formula  space group  functional  remark  result
Ag2GeS3  #44  r2SCAN + SOC  The undoped crystal's own electrons and holes change the coefficient by 10 μV/K or more up to 10¹⁹ per cm³ at 300 K, up to 10²⁰ at 600 K and up to 10²⁰ at 900 K, and the second set's often at heavier doping and lower temperature too. Those values, of which some even have their sign reversed, hang on the gap, and on giving electrons and holes the same relaxation time. r2SCAN usually makes a gap too narrow. HSE06 gives these bands a gap of 0.80 eV  undoped conductivity over relaxation time (c, 300 K) 0.055 ×10¹⁸ per Ω m s; undoped conductivity over relaxation time (c, 600 K) 0.54 ×10¹⁸ per Ω m s; undoped conductivity over relaxation time (c, 900 K) 1.3 ×10¹⁸ per Ω m s
W3Te2Se4  #187  r2SCAN + SOC  The undoped crystal's own electrons and holes change the coefficient by 10 μV/K or more up to 10¹⁸ per cm³ at 600 K and up to 10¹⁹ at 900 K, and the second set's often at heavier doping and lower temperature too. Those values, of which some even have their sign reversed, hang on the gap, and on giving electrons and holes the same relaxation time. r2SCAN usually makes a gap too narrow. HSE06 gives these bands a gap of 0.77 eV  undoped conductivity over relaxation time (a, 300 K) 0.00011 ×10¹⁸ per Ω m s; undoped conductivity over relaxation time (a, 600 K) 0.048 ×10¹⁸ per Ω m s; undoped conductivity over relaxation time (a, 900 K) 0.46 ×10¹⁸ per Ω m s
YPSe2S2  #2  r2SCAN + SOC  -  undoped conductivity over relaxation time (900 K) 0.00025 ×10¹⁸ per Ω m s
alpha-NaFeO2-type SrHfN2  R-3m  r2SCAN + SOC  The undoped crystal's own electrons and holes change the coefficient by 10 μV/K or more up to 10¹⁸ per cm³ at 600 K and up to 10¹⁹ at 900 K, and the second set's often at heavier doping and lower temperature too. Those values, of which some even have their sign reversed, hang on the gap, and on giving electrons and holes the same relaxation time. r2SCAN usually makes a gap too narrow. HSE06 gives these bands a gap of 1.13 eV  undoped conductivity over relaxation time (300 K) 2e-05 ×10¹⁸ per Ω m s; undoped conductivity over relaxation time (600 K) 0.020 ×10¹⁸ per Ω m s; undoped conductivity over relaxation time (900 K) 0.27 ×10¹⁸ per Ω m s